Q: What does AM05 give for a neutral Ti vacancy in Ti2Pt9Zn [P4/mmm, #123] (24-atom cell, from the pure elements) (remark: doubtful: it includes the strain energy of another functional's geometry)?
A: The defect formation energy is 4.9 eV.

Task: estimate the r2SCAN meta-GGA result for a Pd substitutional on Ga in GaP (1 in 27) (remark: doubtful).
Answer: substitution energy 1.8 eV

Q: What does r2SCAN meta-GGA give for an In substitutional on Zn (next to 5 Ir, 1 Sr and 4 Zn) in SrIr5Zn7 [C2, #5] (1 in 14)?
A: The substitution energy is 0.2 eV.

Task: estimate the r²SCAN+D3(BJ) result for the (10-11) surface of Cu6Zn [R-3] (4.2 Å film).
Answer: surface energy 2.3 J/m2

Task: estimate the HSEsol result for KCrO2 [P63/mmc] (remark: not the ground state).
Answer: largest spin moment on one atom 2.662 μB

Q: What does MS-PBEl give for the (10-11) surface of Hf3N2 [R-3c] (9.1 Å film)?
A: The work function is 2.9 eV.

Task: estimate the MACE-MPA-0 (machine-learned potential) result for Sr6HfO8 [Fm-3m].
Answer: bulk modulus 81 GPa

Q: What does GGA-PBEsol give for a film with its surfaces parallel to the (110) planes of WCr3 (about 8 Å thick)?
A: The lattice constant a is 4.120 Å, the lattice constant b is 5.827 Å, the mean distance to the nearest neighbour is 2.426 Å and the height between the outermost atoms is 6.232 Å.

Q: What does GGA-PBEsol give for BaMg2Au4Zn [R-3m]?
A: The density of states within about 0.4 eV of the Fermi level is 0.383 states/eV per atom.

Q: What does GGA-PBEsol give for a (001)-oriented surface of NbIr [P21/m, #11] (4.9 Å film)?
A: The calculated band gap is 0.0 eV.
In the lab, bulk NbIr (phase not stated) shows a band gap of 0 eV (a metal, no gap).

Task: estimate the MGGAC result for a Ni substitutional on Fe in MnFeCo2 [P4/mmm, #123] (25% Ni).
Answer: density of states within about 0.4 eV of the Fermi level 0.500 states/eV per atom, spin polarisation near the Fermi level -22.22 %, net spin moment of the cell 35.88 μB and largest spin moment on one atom 3.371 μB

Task: estimate the SevenNet-0 (machine-learned potential) result for a Ru substitutional on Ir (13-fold site) in HfIr5Al4 [P4/mmm, #123] (1 in 20).
Answer: substitution energy 0.3 eV

Q: What does GGA-PBEsol give for Cd4O2SeS [I-4, #82]?
A: The transverse speed of sound in a polycrystal is 1.614 km/s and the elastic Debye temperature is 198.3 K.

Q: What does HISS give for the (001) surface of Cd2CuP2O8 [P-1] (6.5 Å film)?
A: The ionization energy is 8.7 eV.

Q: What does rSCAN give for a neutral Sb vacancy (site 1 of 2) in ordered AlP0.625Sb0.375 [Amm2, #38] (32-atom cell)?
A: The net spin moment of the cell is 1 μB and the largest spin moment on one atom is 0.085 μB.

Q: What does optB86b-vdW give for PtPd5 [C2/m, #12]?
A: The density of states within about 0.2 eV of the Fermi level is 2.141 states/eV per atom.

Task: estimate the HSE06 hybrid DFT result for a (100)-oriented surface of K2CdSiTe4 [I-42m, #121] (4.2 Å film).
Answer: mean distance to the nearest neighbour 2.842 Å, distance between the film's outermost nuclei 2.733 Å and shortest distance between two atoms 2.540 Å

Q: What does HSE06 hybrid DFT give for a neutral Ta vacancy in MgTaRuCo [F-43m, #216] (32-atom cell)?
A: The density of states within about 0.4 eV of the Fermi level is 0.335 states/eV per atom.

Q: What does optPBE-vdW give for ordered Mn2Ga0.5Al2.5 [C2/m, #12] (remark: doubtful: it includes the strain energy of another functional's geometry)?
A: The energy of formation is -0.2 eV/atom.

Q: What does r2SCAN meta-GGA give for Zn substituting for Cu in K5CuSb2 [R-3m] (1 in 4) (remark: doubtful)?
A: The substitution energy is 0.5 eV.

Task: estimate the DFT-LDA result for a (010)-oriented surface of MgPb2SSe2 [Imm2, #44] (11.8 Å film).
Answer: electron affinity 3.7 eV

Task: estimate the HSE06 hybrid DFT result for Rb3AuI2 [I4/mmm].
Answer: calculated widest gap near the Fermi level 3.644 eV and calculated gap between filled and empty levels 3.644 eV

Q: What does r²SCAN+D3(BJ) give for MgAgSe2O6 [C2/m, #12]?
A: The density of states within about 0.4 eV of the Fermi level is 0.214 states/eV per atom.

Task: estimate the r2SCAN meta-GGA result for Zr4Zn2In5 [P2/m].
Answer: lattice constant a 7.479 Å, lattice constant b 3.221 Å and lattice constant c 9.550 Å

Q: What does HSE06 hybrid DFT give for a Ni substitutional on Fe in Nb2Fe3Co [R-3m, #166] (1 in 12) (remark: doubtful)?
A: The substitution energy is -0.1 eV.

Q: What does r²SCAN+SOC give for the (001) surface of ZrS2 [Fd-3m] (5.1 Å film)?
A: The electron affinity is 4.6 eV.

Task: estimate the MACE-MPA-0 (machine-learned potential) result for Sc3NO3 [P21/m, #11] (remark: without LO-TO splitting).
Answer: top optical phonon 611 cm-1

Q: What does r²SCAN+rVV10 give for the (010) surface of GeSi5 [P21/m] (5.8 Å film, hydrogen-capped)?
A: The ionization energy is 4.9 eV.

Task: estimate the HSE06 hybrid DFT result for Nb2Mo6CN7 [P3m1, #156] (remark: doubtful: it includes the strain energy of another functional's geometry).
Answer: energy of formation -0.6 eV/atom

Task: estimate the r2SCAN meta-GGA result for a La substitutional on Ca in CaIn2Bi2 [P63/mmc, #194] (1 in 6).
Answer: calculated gap between filled and empty levels 0.000 eV

Q: What does HSE06 hybrid DFT give for CoPtNi2Al4 [P4mm, #99]?
A: The calculated band gap is 0.0 eV.

Q: What does HSE06 hybrid DFT give for a (11-20)-oriented surface of KIrS2 [R-3m, #166] (9.3 Å film)?
A: The electron affinity is 2.8 eV.